We ran r²SCAN on BCT-zinc oxide(110) surface (9.8 Å thick film) and found that its mean nearest-neighbour distance is 1.898 Å, its film thickness (nucleus to nucleus) is 7.590 Å and its shortest interatomic distance is 1.814 Å.

When the (11-20) surface of CdZnO2 (space group P3m1) (8.4 Å film) is calculated with LDA (remark: doubtful: it includes the strain energy of another functional's geometry), the E$_{surf}$ is 0.91 J m⁻².